hydroxylated α-cristobalite SiO2(101) with 4.9 single silanols per nm², etch step (*NH)2(*O)SiF + H(g) → (*NH)(*O)SiHF + *NH• (H• breaking the Si-N back bond, from the Si side; NH in place of two of the site's O neighbours), surface unit cell of 1.63 nm² by RPBE//r2SCAN+rVV10 (remark: r2SCAN+rVV10 missed its lab check on barriers; semilocal DFT tends to lower or remove radicals' barriers) -> activation barrier (from the adsorbed state) 1.28 eV, transition-state energy (relative to the separated reactants) 1.36 eV, overall barrier (largest rise from any state to a later one) 1.36 eV